An In atom (bonded to 6 O; 3.74 Å from the defect) at an O vacancy with one H 2.6 Å away (charge -1; as H on metal; the missing O was bonded to 3 In and 1 Zn; the metals nearest to the vacant site are In at 1.8 Å, Zn at 2.3 Å, In at 2.3 Å, In at 2.6 Å and Zn at 2.8 Å) in amorphous 2:1:3 indium-gallium-zinc oxide was studied in r²SCAN (remark: not checked against measurements; a learned potential made the glass; it may ionize in a larger cell; metals trap two of the electrons, and in HSE06 such forms are almost never as stable as charge +1; without the cell's charged background, about 0.2 eV higher per unit of positive charge; with the core hole its sign may differ), where its initial-state In 1s binding energy relative to the average for indium in the defect-free film equals -0.29 eV and its initial-state In 1s core-level shift (CLS) from the same atom's binding energy in the pristine structure equals -0.41 eV.